Computed values

Task: estimate the r²SCAN result for Ni3Pd2PtSi3 (010) (space group No. 38) (film thickness 21.3 Å).
Answer: work function 4.76 eV

Task: estimate the GGA-PBEsol result for a Cd substitutional on Ag (3-fold site) in silver(I) sulfide (space group No. 63) (1/16 substitution).
Answer: lattice constant a 4.797 Å, lattice constant b 6.795 Å, lattice constant c 6.983 Å, mean distance from the doped site to its 3 nearest neighbours 2.587 Å and change in volume per atom -2.140 %

Q: What does PBE+D3(BJ) give for a 2D sheet of monoclinic indium(II) selenide (4 monolayers)?
A: The ionization energy is 5.41 eV.

Q: What does GGA-PBE give for Au3Li2Rb (space group No. 164)?
A: The energy of formation is -0.38 eV/atom.

Q: What does GGA-PBEsol give for CSi3 (space group P21/m)?
A: The density is 2.657 g/cm³, the mean distance to the nearest neighbour is 2.012 Å, the lattice constant a is 5.771 Å, the lattice constant b is 3.519 Å, the lattice constant c is 5.926 Å and the β of the conventional cell is 90.87 °.

Task: estimate the GGA-PBE result for the (100) surface of LaMnFeGe2 (space group I-4m2) (8.2 Å film).
Answer: work function 3.89 eV

Task: estimate the GGA-PBE result for BiCuCe (110) (space group No. 216) (film thickness 4.8 Å) (remark: doubtful).
Answer: mean distance to the nearest neighbour 2.872 Å and shortest distance between two atoms 2.866 Å

Q: What does MACE-MPA-0 (machine-learned potential) give for Ca6SiCO2 (space group Fm-3m)?
A: The volume is 20.5 Å³/atom.